Simulation summary

LAK on r²SCAN geometries predicts that an O atom (bonded to 4 Ga at 1.89 to 2.07 Å) in amorphous InGaZnO4 of low density (5.53 g/cm³) (defect-free, quenched sample 7) (remark: such values missed their lab check; a learned potential made the glass) has a nuclear quadrupole coupling constant C_Q of ¹⁷O of -2.15 MHz.
r²SCAN-D4//ωB97X-D3(BJ) gives gaseous SiCl2 (name: silicon dichloride) (remark: this method's mean absolute error is over its lab check's limit) an IE_v of 9.79 eV and an EA_ad of 1.34 eV.
rev-vdW-DF2 gives W(CO)2 adsorbed on W(110) (remark: this method missed its lab check) a reaction energy to form it from solid tungsten and gaseous CH₄, H₂O and H₂ of 1.80 eV.
a collision-limit estimate on PBE0-D3(BJ) predicts that the gas-phase reaction LaCl2(NH2) → LaCl2 + NH2 (remark: not checked against measurements) has an upper bound on log10(k∞/s⁻¹) at 200 °C of -27.2, an upper bound on log10(k∞/s⁻¹) at 300 °C of -19.4 and an upper bound on log10(k∞/s⁻¹) at 400 °C of -13.9.
HSE06 on r²SCAN+rVV10 geometries predicts that Sr-substituted ZrO₂ in the monoclinic P21/c structure (6.25% of cation sites, filled layer by layer in adjacent planes normal to the polar phase's c axis) with charge-balancing vacancies on 3.12% of the O sublattice (relaxed lattice, Zr₃₀Sr₂O₆₂ simulation cell) (remark: not checked against measurements) has an energy relative to the polar o-phase (Pca2_1) of -49.5 meV per formula unit.
B2GP-PLYP-D3(BJ)//ωB97X-D3(BJ) gives the gas-phase dissociative electron attachment e⁻ + GaMe3(NMe3) → GaMe3⁻ + NMe3 (remark: not checked against measurements) a thermochemical threshold E_th(0 K) of 1.13 eV.
RPBE-D3//r²SCAN+rVV10 gives Si₅H₁₂ adsorbed on hydroxylated α-cristobalite SiO₂(101) with 4.9 single Si–OH groups per nm² (adsorbed as the whole molecule, 0.61 per square nanometre) (remark: the same calculation in r2SCAN+rVV10 missed its lab check) an adsorption energy (negative if bound) of -0.49 eV.
ωB97M-V/SMD//B3LYP-D4 predicts that the aqueous oxidation of the Al-Sb bond of Al(OH)2(H2O)-SbH2 (a cluster model of AlSb) by Br2 (3 further explicit waters, etchant at 1 mol/L, one-step oxidation) (remark: this method missed its lab check; the metal has fewer neighbors than in many solids, so may react far more easily than its film; the metal may hold too few waters; ωB97M-V's barriers on metals are below measured ones) has a ΔG‡ component at 25 °C from the electronic energy in vacuum of -29.3 kJ mol⁻¹, a continuum solvation correction ΔΔG_solv to the free-energy barrier at 25 °C of -16.0 kJ mol⁻¹, a zero-point correction to the Gibbs free energy barrier at 25 °C of 10.4 kJ mol⁻¹, a thermal enthalpy term in the activation free energy at 25 °C of -5.3 kJ mol⁻¹ and an entropic contribution (−TΔS‡) to the Gibbs free energy of activation at 25 °C of 68.9 kJ mol⁻¹.